Computed values

r2SCAN+U gives Cl₄CrLi (Imma, orthorhombic) a mean Li on-site force constant of 30 N/m, a mean Cr on-site force constant of 219 N/m and a mean Cl on-site force constant of 89 N/m. r2SCAN + spin-orbit coupling predicts that n-type carriers in rhombohedral BTO has a thermoelectric power at 300 K and a carrier density of 1e+18 cm⁻³ of -662 μV K⁻¹, a thermoelectric power at 300 K and a carrier density of 1e+19 cm⁻³ of -464 μV K⁻¹, a thermoelectric power at 300 K and a carrier density of 1e+20 cm⁻³ of -272 μV K⁻¹ and a thermoelectric power at 300 K and a carrier density of 1e+21 cm⁻³ of -118 μV K⁻¹.